DFT results

- HfTiAl2 in P4/mmm: DFT (r2SCAN) unscreened intraband plasma energy 5.13 eV, minimum Drude plasma frequency over polarization directions 4.72 eV, energy of the lowest plasmon mode 17.06 eV, plasmonic quality factor −ε1/ε2 at 633 nm 0.02, absorptance averaged over the solar spectrum in the opaque limit 43 %, VLT (10 nm film) 28 %
- Y2Cu2SnGe in P3m1: DFT (r2SCAN) unscreened intraband plasma energy 1.90 eV, minimum Drude plasma frequency over polarization directions 1.19 eV, energy of the lowest plasmon mode 14.16 eV, absorptance averaged over the solar spectrum in the opaque limit 49 %, VLT (10 nm film) 17 %, spectral width of the hyperbolic regime 0.04 eV
- Ca3Zn3In in C2/m: DFT (r2SCAN) unscreened intraband plasma energy 3.52 eV, minimum Drude plasma frequency over polarization directions 2.79 eV, energy of the lowest plasmon mode 10.83 eV, plasmonic quality factor −ε1/ε2 at 633 nm 0.95, absorptance averaged over the solar spectrum in the opaque limit 32 %, VLT (10 nm film) 39 %
- HfPd6Au5 in Cmmm: DFT (r2SCAN) unscreened intraband plasma energy 4.82 eV, minimum Drude plasma frequency over polarization directions 4.69 eV, plasmonic quality factor −ε1/ε2 at 633 nm 0.07, absorptance averaged over the solar spectrum in the opaque limit 39 %, VLT (10 nm film) 21 %, spectral width of the hyperbolic regime 0.00 eV
- Ir2WAl in P4/mmm: DFT (r2SCAN) unscreened intraband plasma energy 5.90 eV, absorptance averaged over the solar spectrum in the opaque limit 44 %, VLT (10 nm film) 14 %, spectral width of the hyperbolic regime 0.00 eV, interband ε2 averaged over 800–2500 nm 15
- Mg3Zn8Sn in P3m1: DFT (r2SCAN) unscreened intraband plasma energy 5.53 eV, minimum Drude plasma frequency over polarization directions 5.35 eV, energy of the lowest plasmon mode 12.33 eV, plasmonic quality factor −ε1/ε2 at 633 nm 1.2, absorptance averaged over the solar spectrum in the opaque limit 17 %, VLT (10 nm film) 10 %
- PtSbTe in Pmn21: r2SCAN+rVV10 unscreened intraband plasma energy 4.46 eV, minimum Drude plasma frequency over polarization directions 4.24 eV, energy of the lowest plasmon mode 17.05 eV, absorptance averaged over the solar spectrum in the opaque limit 48 %, VLT (10 nm film) 23 %, spectral width of the hyperbolic regime 0.00 eV
- Ir4Zn3Ga in I4/mmm: DFT (r2SCAN) unscreened intraband plasma energy 7.42 eV, minimum Drude plasma frequency over polarization directions 7.35 eV, energy of the lowest plasmon mode 20.09 eV, absorptance averaged over the solar spectrum in the opaque limit 35 %, VLT (10 nm film) 38 %, spectral width of the hyperbolic regime 0.00 eV
- UCo2Si2 in I4/mmm: DFT (r2SCAN) unscreened intraband plasma energy 3.89 eV, minimum Drude plasma frequency over polarization directions 3.68 eV, energy of the lowest plasmon mode 17.23 eV, absorptance averaged over the solar spectrum in the opaque limit 48 %, VLT (10 nm film) 25 %, spectral width of the hyperbolic regime 0.00 eV
- Mg2RuIrP2 in Ibam: DFT (r2SCAN) unscreened intraband plasma energy 3.11 eV, minimum Drude plasma frequency over polarization directions 2.56 eV, energy of the lowest plasmon mode 20.77 eV, absorptance averaged over the solar spectrum in the opaque limit 55 %, VLT (10 nm film) 42 %, spectral width of the hyperbolic regime 0.00 eV
- Cu2Zn7Ga2 in C2/m: DFT (r2SCAN) unscreened intraband plasma energy 7.07 eV, minimum Drude plasma frequency over polarization directions 6.22 eV, energy of the lowest plasmon mode 13.28 eV, plasmonic quality factor −ε1/ε2 at 633 nm 0.74, absorptance averaged over the solar spectrum in the opaque limit 20 %, VLT (10 nm film) 10 %
- Sc3MgO in Cmcm: DFT (r2SCAN) unscreened intraband plasma energy 2.52 eV, minimum Drude plasma frequency over polarization directions 1.38 eV, energy of the lowest plasmon mode 8.85 eV, plasmonic quality factor −ε1/ε2 at 633 nm 0.27, absorptance averaged over the solar spectrum in the opaque limit 46 %, VLT (10 nm film) 38 %